CeOCl [P4/nmm] by r²SCAN+U → rms displacement at 298 K (Ce, c) 0.079 Å, rms displacement at 298 K (Ce, perpendicular to c) 0.072 Å, rms displacement at 298 K (O, c) 0.094 Å, rms displacement at 298 K (O, perpendicular to c) 0.078 Å, rms displacement at 298 K (Cl, c) 0.099 Å, rms displacement at 298 K (Cl, perpendicular to c) 0.113 Å
B6 Ga4 O15 [R3, rhombohedral] by DFT (r2SCAN) → rms displacement at 298 K (Ga, c) 0.060 Å, rms displacement at 298 K (Ga, perpendicular to c) 0.069 Å, rms displacement at 298 K (B, c) 0.062 Å, rms displacement at 298 K (B, perpendicular to c) 0.078 Å, rms displacement at 298 K (O, c) 0.068 Å, rms displacement at 298 K (O, perpendicular to c) 0.085 Å